the aqueous cleavage of the Si-Cl bond of Si(OSiH3)3-Cl (a cluster model of SiO2 with leftover Cl) by water (helped by HF), 3 further explicit waters, etchant at 1 mol/L, associative path by LC-ωPBE-D3(BJ)/SMD//B3LYP-D4 (remark: this method missed its lab check; in ωB97M-V/SMD it lies below a neighboring minimum, so is no barrier from that side) → Gibbs energy of the second transition state relative to the separated reactants (Si-Cl breaks and H transfer, 25 °C) 55.9 kJ/mol
acid hydrolysis of the Si-O bond in the silicon oxynitride cluster model Si(NH₂)(OH)₂-OSiH₃ by aqueous H₃O⁺, with 3 extra explicit water molecules and 1 M etchant, via an associative route by PBE0-D3(BJ)/SMD//B3LYP-D4 (remark: this method missed its lab check; in ωB97M-V/SMD it lies below a neighboring minimum, so is no barrier from that side) → Gibbs energy of the second transition state relative to the separated reactants (H transfer, 25 °C) -4.0 kJ/mol
the aqueous cleavage of the Si-Si bond of SiH(OSiH3)2-SiH3 (a cluster model of silicon's native oxide) by F⁻, 3 further explicit waters, etchant at 1 mol/L, associative path by ωB97M-V/SMD//B3LYP-D4 (remark: this method missed its lab check; no saddle was found, so a constrained structure stands in for it) → Gibbs energy of the second transition state relative to the separated reactants (Si-Si breaks, 25 °C) 46.2 kJ/mol
the aqueous cleavage of the Si-O bond of Si(OSiH3)(OH)2-OSiH3 (a cluster model of SiO2) by HF, 2 further explicit waters, etchant at 1 mol/L, associative path by ωB97M-V/SMD//B3LYP-D4 (remark: this method missed its lab check; in ωB97M-V/SMD it lies below a neighboring minimum, so is no barrier from that side) → Gibbs energy of the second transition state relative to the separated reactants (H transfer, 25 °C) 46.9 kJ/mol
aqueous cleavage of the Ge-O bond of Ge(OH)3-OH by H2O2 (keeping its O-O bond), with 3 extra explicit water molecules and 1 M etchant, via an associative route by LC-ωPBE-D3(BJ)/SMD//B3LYP-D4 (remark: this method missed its lab check; in ωB97M-V/SMD it lies below a neighboring minimum, so is no barrier from that side) → Gibbs energy of the second transition state relative to the separated reactants (H transfer, 25 °C) 51.8 kJ/mol
reaction of Si(NH₂)₂F-NHSiH₃ (SiN cluster model) with liquid water to break the Si-N bond, associative route in pure H₂O, 4 explicit waters in addition to the reactants by LC-ωPBE-D3(BJ)/SMD//B3LYP-D4 (remark: this method missed its lab check; in ωB97M-V/SMD it lies below a neighboring minimum, so is no barrier from that side) → Gibbs energy of the second transition state relative to the separated reactants (H transfer, 25 °C) 51.9 kJ/mol, Gibbs energy of the third transition state relative to the separated reactants (2 H transfers, 25 °C) 46.1 kJ/mol, Gibbs energy of the fifth transition state relative to the separated reactants (H transfer, 25 °C) 20.2 kJ/mol
aqueous-phase scission of the indium–phosphorus bond in In(OH)₂(H₂O)-PH₂ (a molecular model for InP) by HF, 3 extra explicit H2O, [etchant] = 1 M, incoming ligand coordinates to the metal first by PBE0-D3(BJ)/SMD//B3LYP-D4 (remark: this method missed its lab check; no saddle was found, so a constrained structure stands in for it; includes the metal's uptake of water; the metal may hold too few waters) → Gibbs energy of the second transition state relative to the separated reactants (In-F forms, 25 °C) 44.1 kJ/mol
the aqueous cleavage of the Si-N bond of SiCl(OH)2-NHSiH3 (a cluster model of nitride with leftover Cl) by HF, 3 further explicit waters, etchant at 1 mol/L, associative path by DLPNO-CCSD(T)/CBS//B3LYP-D4 plus ωB97M-V/SMD solvation (remark: this method missed its lab check; in ωB97M-V/SMD it lies below a neighboring minimum, so is no barrier from that side) → Gibbs energy of the second transition state relative to the separated reactants (H transfer, 25 °C) 14.6 kJ/mol
aqueous cleavage of the Si-Sb bond of SiH2(OH)-SbH2 (a cluster model of antimony-doped silicon) by OH⁻, with 3 extra explicit water molecules and 1 M etchant, via an associative route by r2SCAN-D4/SMD//B3LYP-D4 (remark: this method missed its lab check; in ωB97M-V/SMD it lies below a neighboring minimum, so is no barrier from that side) → Gibbs energy of the second transition state relative to the separated reactants (Si-Sb breaks, 25 °C) 3.8 kJ/mol
hydrolytic cleavage in water, aided by HF, of the silicon–fluorine bond of fluorinated SiO₂ modeled as a Si(OSiH₃)₂(OH)–F cluster, with 3 extra explicit water molecules and 1 M etchant, via an associative route by ωB97M-V/C-PCM//B3LYP-D4 (remark: this method missed its lab check; in ωB97M-V/SMD it lies below a neighboring minimum, so is no barrier from that side) → Gibbs energy of the second transition state relative to the separated reactants (H transfer, 25 °C) 63.1 kJ/mol
Si-O bond-breaking step in wet etching of low-k SiCOH (modeled by the Si(OSiH₃)₂(CH₃)-OSiH₃ cluster) by HF in water, with 3 extra explicit water molecules and 1 M etchant, via an associative route by DLPNO-CCSD(T)/CBS//B3LYP-D4 plus ωB97M-V/SMD solvation (remark: this method missed its lab check; in ωB97M-V/SMD it lies below a neighboring minimum, so is no barrier from that side) → Gibbs energy of the second transition state relative to the separated reactants (Si-O breaks and H transfer, 25 °C) 70.5 kJ/mol
Si-N bond breaking by acid hydrolysis (H₃O⁺ in water, Si3N4 cluster model Si(NH₂)(OH)₂-N(SiH₃)₂), with 3 extra explicit water molecules and 1 M etchant, via an associative route by ωB97M-V/SMD//B3LYP-D4 (remark: this method missed its lab check; in ωB97M-V/SMD it lies below a neighboring minimum, so is no barrier from that side) → Gibbs energy of the second transition state relative to the separated reactants (H transfer, 25 °C) 5.4 kJ/mol
the aqueous cleavage of the Si-Ge bond of SiH(OH)2-GeH3 (a cluster model of SiGe) by F⁻, 3 further explicit waters, etchant at 1 mol/L, associative path by PBE0-D3(BJ)/SMD//B3LYP-D4 (remark: this method missed its lab check; in ωB97M-V/SMD it lies below a neighboring minimum, so is no barrier from that side) → Gibbs energy of the second transition state relative to the separated reactants (Si-Ge breaks, 25 °C) 30.5 kJ/mol
wet-etch reaction in which liquid water breaks the Ge-Ge bond of germanium modeled as a GeH₂(GeH₃)-GeH₃ cluster, direct reaction in pure water with 3 more waters included explicitly, no intermediate adduct by r2SCAN-D4/SMD//B3LYP-D4 (remark: this method missed its lab check; in ωB97M-V/SMD it lies below a neighboring minimum, so is no barrier from that side) → Gibbs energy of the second transition state relative to the separated reactants (H transfer, 25 °C) 141.5 kJ/mol
OH⁻-induced splitting of SiH(OH)₂-GeH₃ (SiGe model cluster) at its Si–Ge bond under aqueous conditions, with 3 extra explicit water molecules and 1 M etchant, via an associative route by PBE0-D3(BJ)/SMD//B3LYP-D4 (remark: this method missed its lab check; in ωB97M-V/SMD it lies below a neighboring minimum, so is no barrier from that side) → Gibbs energy of the second transition state relative to the separated reactants (Si-Ge breaks, 25 °C) 10.3 kJ/mol
aqueous cleavage of the Si-Si bond of SiH(OH)-SiH2 in the ring SiH(OH)(SiH2)3 (a cluster model of amorphous silicon) by F⁻, with 3 extra explicit water molecules and 1 M etchant, via an associative route by PBE0-D3(BJ)/SMD//B3LYP-D4 (remark: this method missed its lab check; in ωB97M-V/SMD it lies below a neighboring minimum, so is no barrier from that side) → Gibbs energy of the second transition state relative to the separated reactants (Si-Si breaks, 25 °C) 20.7 kJ/mol
aqueous cleavage of the B-N bond of B(OH)2-NHBH2 (a cluster model of boron nitride) by HF with H3O⁺, explicit solvation by 3 extra waters, 1 molar etchant in preassociated form, associative channel by LC-ωPBE-D3(BJ)/SMD//B3LYP-D4 (remark: this method missed its lab check; in ωB97M-V/SMD it lies below a neighboring minimum, so is no barrier from that side) → Gibbs energy of the second transition state relative to the separated reactants (H transfer, 25 °C) 32.6 kJ/mol
wet-etch step in which aqueous HF₂⁻ breaks the Si-Ge bond of Si(OSiH₃)(GeH₃)₂-GeH₃ (cluster model for SiGe with native oxide on top), with 3 extra explicit water molecules and 1 M etchant, via an associative route by PBE0-D3(BJ)/SMD//B3LYP-D4 (remark: this method missed its lab check; no saddle was found, so a constrained structure stands in for it) → Gibbs energy of the second transition state relative to the separated reactants (Si-Ge breaks, 25 °C) 71.8 kJ/mol
Si–O bond cleavage in SiH₂(OH)–OSiH₃ (hydrogen silsesquioxane cluster model) by F⁻ in aqueous solution, with 3 extra explicit water molecules and 1 M etchant, via an associative route by PBE0-D3(BJ)/SMD//B3LYP-D4 (remark: this method missed its lab check; no saddle was found, so a constrained structure stands in for it) → Gibbs energy of the second transition state relative to the separated reactants (Si-O breaks, 25 °C) 57.1 kJ/mol
aqueous-phase scission of the silicon–germanium bond in SiH₂(OH)-Ge(SiH₃)₃ (a molecular model for SiGe) by HF, with 3 extra explicit water molecules and 1 M etchant, via an associative route by PBE0-D3(BJ)/SMD//B3LYP-D4 (remark: this method missed its lab check; in ωB97M-V/SMD it lies below a neighboring minimum, so is no barrier from that side; the vibrations don't confirm a saddle) → Gibbs energy of the second transition state relative to the separated reactants (Si-Ge breaks, 25 °C) 45.8 kJ/mol
the aqueous cleavage of the Ga-As bond of Ga(OH)2(H2O)-AsH2 (a cluster model of GaAs) by OH⁻, 1 further explicit water, etchant at 1 mol/L, hydrolysis by ωB97M-V/SMD//B3LYP-D4 (remark: this method missed its lab check; in ωB97M-V/SMD it lies below a neighboring minimum, so is no barrier from that side; includes the metal's uptake of water; the metal may hold too few waters; with so few waters the separated reactants lie too high, so the etchant seems too reactive) → Gibbs energy of the second transition state relative to the separated reactants (H transfer, 25 °C) 5.8 kJ/mol
Si-N cleavage by F⁻(aq) + NH₄⁺(aq) in SiF₃-NHSiH₃ (SiN cluster model), explicit solvation by 3 extra waters, 1 molar etchant in preassociated form, associative channel by ωB97M-V/SMD//B3LYP-D4 (remark: this method missed its lab check; in ωB97M-V/SMD it lies below a neighboring minimum, so is no barrier from that side) → Gibbs energy of the second transition state relative to the separated reactants (Si-O forms, 25 °C) 1.4 kJ/mol, Gibbs energy of the fourth transition state relative to the separated reactants (2 H transfers, 25 °C) -30.5 kJ/mol
Ge(OH)₃-NH₂ + HF reaction in water (Ge–N cleavage, cluster model of an oxidized Ge nitride surface), with 3 extra explicit water molecules and 1 M etchant, via an associative route by PBE0-D3(BJ)/SMD//B3LYP-D4 (remark: this method missed its lab check; a structure keeps a stray imaginary mode) → Gibbs energy of the second transition state relative to the separated reactants (Ge-N breaks, 25 °C) -3.0 kJ/mol
neutral aqueous hydrolysis of SiH₃-F at the Si–F bond, associative route in pure H₂O, 3 explicit waters in addition to the reactants by ωB97M-V/SMD//B3LYP-D4 (remark: this method missed its lab check; in ωB97M-V/SMD it lies below a neighboring minimum, so is no barrier from that side) → Gibbs energy of the second transition state relative to the separated reactants (2 H transfers, 25 °C) 62.5 kJ/mol, Gibbs energy of the third transition state relative to the separated reactants (Si-F breaks and 2 H transfers, 25 °C) 63.0 kJ/mol
the aqueous cleavage of the Si-O bond of Si(OH)3-OSi(OH)3 (a cluster model of SiO2) by HF with HCl, 3 further explicit waters, etchant at 1 mol/L, its parts already together, associative path by PBE0-D3(BJ)/SMD//B3LYP-D4 (remark: this method missed its lab check; in ωB97M-V/SMD it lies below a neighboring minimum, so is no barrier from that side) → Gibbs energy of the second transition state relative to the separated reactants (H transfer, 25 °C) 24.8 kJ/mol
wet-etch reaction in which liquid water breaks the Ge-Ge bond of germanium modeled as a GeH₂(OH)-GeH₃ cluster, direct reaction in pure water with 3 more waters included explicitly, no intermediate adduct by PBE0-D3(BJ)/SMD//B3LYP-D4 (remark: this method missed its lab check; in ωB97M-V/SMD it lies below a neighboring minimum, so is no barrier from that side) → Gibbs energy of the second transition state relative to the separated reactants (H transfer, 25 °C) 121.1 kJ/mol
the aqueous cleavage of the Si-O bond of Si(OSiH3)2(OH)-OSiH3 (a cluster model of SiO2) by water (helped by H2SO4), 3 further explicit waters, etchant at 1 mol/L, its parts already together, associative path by PBE0-D3(BJ)/SMD//B3LYP-D4 (remark: this method missed its lab check; in ωB97M-V/SMD it lies below a neighboring minimum, so is no barrier from that side) → Gibbs energy of the second transition state relative to the separated reactants (H transfer, 25 °C) 67.8 kJ/mol
HF-assisted reaction of H2O with SiH(SiH₃)₂-H (Si cluster model) that breaks the Si–H bond in aqueous solution, with 3 extra explicit water molecules and 1 M etchant, via an associative route by DLPNO-CCSD(T)/CBS//B3LYP-D4 plus ωB97M-V/SMD solvation (remark: this method missed its lab check; in ωB97M-V/SMD it lies below a neighboring minimum, so is no barrier from that side) → Gibbs energy of the second transition state relative to the separated reactants (Si-H breaks and H transfer, 25 °C) 133.7 kJ/mol
aqueous-phase scission of the yttrium–oxygen bond in YF₂(H₂O)-OY(OH)₂(H₂O) (a molecular model for Y₂O₃) by HCl, route starting with metal binding of the new group, in 1 M pre-associated etchant with 3 extra explicit solvent waters by ωB97M-V/C-PCM//B3LYP-D4 (remark: this method missed its lab check; in ωB97M-V/SMD it lies below a neighboring minimum, so is no barrier from that side; includes the metal's uptake of water; the metal may hold too few waters; forms with a further bridge, which can be much lower, were left out) → Gibbs energy of the second transition state relative to the separated reactants (Y-O breaks, 25 °C) -173.2 kJ/mol
Si–O bond cleavage in Si(OSiH₃)₃-OH (SiO₂ cluster model) by HF with HCl in aqueous solution, explicit solvation by 3 extra waters, 1 molar etchant in preassociated form, associative channel by r2SCAN-D4/SMD//B3LYP-D4 (remark: this method missed its lab check; in ωB97M-V/SMD it lies below a neighboring minimum, so is no barrier from that side) → Gibbs energy of the second transition state relative to the separated reactants (H transfer, 25 °C) 40.1 kJ/mol, Gibbs energy of the third transition state relative to the separated reactants (H transfer, 25 °C) 37.5 kJ/mol, Gibbs energy of the fourth transition state relative to the separated reactants (H transfer, 25 °C) 36.8 kJ/mol
the aqueous cleavage of the Si-O bond of Si(OH)3-OSiH3 (a cluster model of SiO2) by HF with H3PO4, 3 further explicit waters, etchant at 1 mol/L, its parts already together, associative path by ωB97M-V/C-PCM//B3LYP-D4 (remark: this method missed its lab check; in ωB97M-V/SMD it lies below a neighboring minimum, so is no barrier from that side) → Gibbs energy of the second transition state relative to the separated reactants (H transfer, 25 °C) 43.8 kJ/mol, Gibbs energy of the third transition state relative to the separated reactants (Si-O breaks, 25 °C) 36.8 kJ/mol
the aqueous cleavage of the Si-O bond of Si(CH3)-O at a corner of the cage Si4O6, whose other corners bear H (a cluster model of a low-k organosilicate) by HF, 3 further explicit waters, etchant at 1 mol/L, associative path by PBE0-D3(BJ)/SMD//B3LYP-D4 (remark: this method missed its lab check; in ωB97M-V/SMD it lies below a neighboring minimum, so is no barrier from that side) → Gibbs energy of the second transition state relative to the separated reactants (Si-O breaks and 2 H transfers, 25 °C) 46.5 kJ/mol